First-principles data

Task: estimate the SG4 result for Ca5Zn4Ga(101) [P4/mmm, #123] (film thickness 7.1 Å) (remark: doubtful: it includes the strain energy of another functional's geometry).
Answer: γ_surf 0.96 J/m²

Q: What does DFT-PBEsol give for MgCd2SSe2(11-20) [P3m1, #156] (film thickness 3.9 Å)?
A: The γ_surf is 0.33 J/m².